RPBE ΔSCF on r2SCAN+rVV10 geometries gives a surface Ni atom (bonded to 6 Al and 4 Ni, and to Ge of the adsorbate; 0.1 Å below the adsorbate-free surface's top heavy atom) beside reacted GeCl4 (split into Cl3Ge (on Al and Ni) and Cl (on Al and Ni)) on clean NiAl(110) (areal coverage of 1.08 per square nanometer) (remark: its lab check passed, but had no case like this; other products may be lower) a Ni 2p3/2 binding energy (referenced to the Fermi level, calibrated to one measured line) of 853.29 eV and a nickel 2p3/2 core-electron binding energy shift (ΔCEBE) from the same level in the substrate of 0.42 eV.